{"compound": "clean Si(100)-p(2×2) with buckled dimers", "system": "surface Si atom (bonded to 3 Si, and to Cl of the adsorbate; 0.3 Å below the adsorbate-free surface's top heavy atom; one of 2 alike) beside reacted HfCl4 (split into Cl2Hf (on Si) and 2 × Cl (on Si)), surface coverage 0.85 nm⁻²", "method": "r2SCAN+rVV10", "remark": "other products may be lower", "shortest Si–Si bond length [Å]": 2.35, "largest bond length d(Si–Si) [Å]": 2.42, "Si–Cl bond length to the adsorbate [Å]": 2.07}